Simulation summary

formula	space group	system	theory	ρλ along the c-axis [10⁻¹⁶ Ω m²]
TaSnSe4	P-6m2	-	PBE+D3(BJ)	44.86
alpha-tungsten monocarbide	-	external pressure of 8 GPa	DFT (PBEsol)	26.13
yttrium cobalt silicide YCo2Si2	I4/mmm	-	DFT (PBEsol)	10.77
Zr2Si (dizirconium silicide)	I4/mcm	same cell size and shape as Ta2Si	DFT (PBEsol)	12.00
Ru-Mo compound RuMo	P3m1	same cell size and shape as RuNi	DFT (PBE)	8.899
tantalum tungsten molybdenum carbide TaWMoC3	R3	-	DFT (PBEsol)	11.40
zirconium molybdenum telluride ZrMoTe4	P-6m2	-	rev-vdW-DF2	378.8
barium rhodium boride BaRh2B2	I4/mmm	-	DFT (PBE)	47.11
LaFe2Si2	I4/mmm	-	DFT (PBE)	9.157
copper thallium selenide Cu2TlSe2	I4/mmm	-	DFT (PBEsol)	45.30
YPd2B2C (yttrium palladium borocarbide)	I4/mmm	same cell size and shape as YNi2B2C	DFT (PBEsol)	9.491
HfV2N3	P-3m1	-	DFT (PBEsol)	7.251
yttrium nickel phosphide YNi2P2	I4/mmm	-	DFT (PBEsol)	12.54
Ti (titanium)	P6/mmm	external pressure of 3 GPa	DFT (PBE)	15.59
Ag-Cu-Al compound AgCuAl3	P3m1	-	DFT (PBEsol)	13.71
zirconium nitride Zr2N	P42/mnm	-	DFT (PBE)	8.683